formula	symmetry	case	theory	remark	result	measured
tetragonal Ni2O(SO4)	I41/amd	-	DFT-HSE06	-	computed band gap 4.14 eV	-
tetragonal CuAuCrO5	I4/mmm	-	r2SCAN+U	-	volume 14.2 Å³ per atom	-
hexagonal CaSc5V3	P63/mcm	-	DFT-r2SCAN	-	formation energy 0.20 eV per atom	-
triclinic Hf2MoO5	P-1	-	DFT-r2SCAN	-	formation energy -3.00 eV per atom	-
triclinic BaV6O16	P-1	-	r2SCAN+U	-	shear modulus 21 GPa; Young's modulus 54 GPa	-
rhombohedral Sn4As2Se	R-3m	-	r2SCAN+rVV10	-	formation energy -0.07 eV per atom	-
Li4Pb3Ni3Nb2O16	P1	-	r2SCAN+U	-	formation energy -1.83 eV per atom	-
orthorhombic CdAlSbSe	Pca21	(010)-oriented surface	r2SCAN+rVV10	-	surface energy 0.36 J/m²	-
WFe2Be	Fm-3m	-	DFT-r2SCAN	-	volume 11.7 Å³ per atom	-
tetragonal KNbMoO6	P4bm	-	HSE06 with spin-orbit coupling	-	excess of the least direct gap over the band gap by HSE06 with spin-orbit coupling 0.00 eV; narrowing of HSE06's band gap by spin-orbit coupling 0.00 eV	-
Bi2CdO2F4	I4mm	-	DFT-HSE06	-	computed least direct gap 3.80 eV	-
rhombohedral Ba6Nb3Mo4O21	R-3	-	DFT-r2SCAN	-	bulk modulus 176 GPa	-
monoclinic Na3Os5Pb2	P21/m	-	DFT-r2SCAN	-	density 11.41 g/cm³; energy above competing phases 126 meV/atom; cohesive energy 4.95 eV/atom; states at Fermi level 0.50 per eV per atom	-
triclinic Ta21Os8C18	P-1	NSP calculation	DFT-r2SCAN	-	bulk modulus 333 GPa	-
trigonal YFeAsO6	P312	-	r2SCAN+U+rVV10	-	formation energy -2.17 eV per atom	-
rhombohedral BaIn2ZrSe6	R-3m	-	DFT-r2SCAN	-	formation energy -1.19 eV per atom	-
monoclinic NiTeO4	P21/c	-	r2SCAN+U	-	density 6.29 g/cm³; energy above competing phases -55 meV/atom	-
orthorhombic InSi	Cccm	-	DFT-PBEsol	-	formation energy 0.03 eV per atom	-
tetragonal AgAlI4	I-4	-	derived from r2SCAN and from the RPA on the volume (on r2SCAN's orbitals)	-	shrinkage by the RPA 6.8 %	-
rhombohedral MgAl2ZrN4	R-3m	-	DFT-r2SCAN	-	density 4.18 g/cm³; energy above competing phases 185 meV/atom; cohesive energy 5.65 eV/atom	-
tetragonal Ti2CrMn2C2	I4/mmm	-	DFT-r2SCAN	-	volume 11.8 Å³ per atom	-
triclinic Mg4Cu3Zn11	P-1	-	DFT-r2SCAN	-	magnetic moment 0.00 μB per atom	-
monoclinic Ga2Te3 (gallium(III) telluride)	Cc	-	r2SCANh	-	computed least direct gap 1.71 eV; computed band gap with spin-orbit coupling 1.26 eV; density 5.42 g/cm³; energy above competing phases -3 meV/atom	Ga2Te3 (sphalerite type, F-43m): band gap 1.1 eV; Ga2Te3 (sphalerite, F-43m): density 5.75 g/cm³
tetragonal Mn4AsPo2	I4/mmm	-	DFT-r2SCAN	-	magnetisation μ0M in r2SCAN 0.00 T	-
cubic AcRhO3	Pm-3m	-	DFT-r2SCAN	-	volume 12.9 Å³ per atom	-
BaCdO2	P4/mmm	(101) surface	DFT-r2SCAN	-	surface energy 0.53 J/m²	-
tetragonal Ca2LuY2Co5C5	P-4m2	-	DFT-r2SCAN	-	magnetic moment 0.00 μB per atom	-
rhombohedral CaSiO3 (calcium metasilicate)	R-3	(11-20)-oriented surface	DFT-r2SCAN	-	ionization energy 6.23 eV	-
monoclinic CaCuGe2O6	C2/c	-	a test of r2SCAN+U's magnetic order (no splitting calculated)	not an altermagnet	mean altermagnetic splitting in HSE06 0.000 eV	-
IrAs3	Im-3	-	r2SCAN+rVV10	-	magnetic moment 0.00 μB per atom	-
Ba2MgIrO6	P-3m1	-	DFT-r2SCAN	the magnetic order is undecided	largest atomic moment 1.12 μB; magnetisation 0.00 T	-
Bi4Fe2O9	C2	(20-1) surface	r2SCAN+rVV10	perhaps lowered by a distortion	surface energy 0.67 J/m²	-